amorphous InGaZnO4 cooled from the melt at 270 K/ps (defect-free) was studied in r2SCAN meta-GGA (remark: such values missed their lab check, which had only other elements; a learned potential made the glass), where its mean ¹¹⁵In NQCC magnitude (C_Q, average of 8 quenched configurations) equals 211 MHz, its mean ¹¹⁵In NQCC magnitude (C_Q, lowest of 8 quenched configurations) equals 197 MHz, its average absolute indium-115 quadrupole coupling constant C_Q (largest of 8 quenched samples) equals 227 MHz and its scatter (1σ) of the mean size of the quadrupole coupling C_Q of ¹¹⁵In (over 8 quenched samples) equals 12 MHz.
Within r²SCAN molecular dynamics, one impact of a neutral 35 eV Ar atom on amorphous SiO2 with 1.4 free OH per nm² (incident along the normal, aimed at a point 0.1 Å from the highest Si atom, on a line that passes 1.28 Å from O at the top and 1.96 Å from H 0.1 Å above the top, slab at 0 K, depths below the host's highest atom, negative above it) (remark: one trajectory, not a mean; a learned potential made the glass) is found to have a projectile nearest-neighbour distance after 1 fs of 3.33 Å, a projectile nearest-neighbour distance after 6 fs of 2.74 Å, a projectile nearest-neighbour distance after 11 fs of 2.20 Å, a projectile nearest-neighbour distance after 16.3 fs of 1.83 Å, a projectile nearest-neighbour distance after 22.5 fs of 1.55 Å and a projectile nearest-neighbour distance after 24 fs of 1.50 Å.